(001)-oriented Hf3Sn surface [I4/mmm] / r2SCAN / specific surface energy 1.7 J/m^2
NbSe4W [P-6m2] / r2SCAN / absolute reflectance anisotropy between polarizations at 633 nm 7 points
Mg2TeSe [R3m] / G0W0 with spin-orbit coupling / theoretical band gap Eg 3.3 eV
ordered MgSn0.5Si0.5P2 [I-4], temperature: 300 / HSE06 / HSE06 BTE lattice thermal conductivity κL in the best-conducting direction at 300 K 17.38 W/m·K / isotopically pure mean κL at 300 K (HSE06, BTE) 18.14 W/m·K / Γ_4ph/Γ_total of heat-carrying modes (300 K, BTE, HSE06) 5.8 % / HSE06 BTE mean free path Λ50 at 50% thermal conductivity accumulation at 300 K 227.6 nm / lattice thermal conductivity κa at 300 K (Boltzmann transport, HSE06 hybrid functional) 17.38 W/m·K / κL along b at 300 K (BTE, HSE06) 17.38 W/m·K
spinel zinc gallate / G0W0 with spin-orbit coupling / theoretical band gap Eg 5.0 eV
As2BaO12W2 [P2_1/c] / r2SCAN / bulk elastic modulus 60 GPa
Cs4O7V2 [C2/m] / r2SCAN+U / bulk elastic modulus 30 GPa
(011)-oriented CuNpS2 surface [P2_1/c] / r2SCAN / specific surface energy 0.6 J/m^2